DFT results

Q: What does a learned potential give for non-crystalline Ge32Si7Se61?
A: The dens. is 4.135 g/cm³, the number density is 33.938 atoms/nm³ and the mean coordination number is 2.765.

Q: What does r2SCAN+rVV10 give for non-crystalline Ge19Sb39Te24Se18 (remark: a learned potential made the glass)?
A: The dens. is 5.614 g/cm³, the Young's modulus is 25.105 GPa, the mean coordination number is 2.857, the mean bond length is 2.740 Å and the ΔE_form is 0.008 eV per atom.

Q: What does r²SCAN give for a-W38Mo36B26 (remark: a learned potential made the glass)?
A: The dens. is 13.152 g/cm³, the mean coordination number is 12.013, the mean bond length is 2.689 Å and the ΔE_form is 0.082 eV per atom.

Q: What does r2SCAN+rVV10 give for non-crystalline In10Si13As6S71 (remark: a learned potential made the glass)?
A: The dens. is 2.648 g/cm³, the Young's modulus is 14.740 GPa, the mean coordination number is 2.717, the mean bond length is 2.284 Å and the ΔE_form is -0.375 eV per atom.

Q: What does r2SCAN+rVV10 give for non-crystalline 53SnO2·13.9In2O3·26.5ZnO·6.6Ga2O3 (remark: a learned potential made the glass)?
A: The dens. is 6.534 g/cm³, the Young's modulus is 130.062 GPa, the avg. CN of cations is 5.442, the mean bond length is 2.069 Å and the ΔE_form is -1.772 eV per atom.

Q: What does r2SCAN+rVV10 give for non-crystalline 52.6HfO2·14.3Al2O3·19.4ZrO2·13.7SiO2 (remark: a learned potential made the glass)?
A: The mass density ρm is 6.71 g/cm³.

Q: What does r2SCAN+rVV10 give for non-crystalline Sb32Te50Se18 (remark: a learned potential made the glass)?
A: The mass density ρm is 5.70 g/cm³.

Q: What does r²SCAN give for a-Ni64Al20P16 (remark: a learned potential made the glass)?
A: The mass density ρm is 6.93 g/cm³.

Task: estimate the r2SCAN+rVV10 result for amorphous Ge39Sb23Te28Se10 (remark: a learned potential made the glass).
Answer: dens. 5.547 g/cm³, Young's modulus 30.908 GPa, mean coordination number 3.073, mean bond length 2.679 Å and ΔE_form 0.052 eV per atom

Task: estimate the r2SCAN+rVV10 result for non-crystalline 30.7Al2O3·45.8SiO2·14.4TiO2·9.2BaO (remark: a learned potential made the glass).
Answer: mass density ρm 3.05 g/cm³

Task: estimate the r2SCAN+rVV10 result for non-crystalline 36.1La2O3·63.9TeO2 (remark: a learned potential made the glass).
Answer: mass density ρm 5.80 g/cm³

Q: What does r²SCAN give for amorphous W59Mo33Ta8 (remark: a learned potential made the glass; some cells are partly ordered)?
A: The mass density ρm is 15.5 g/cm³.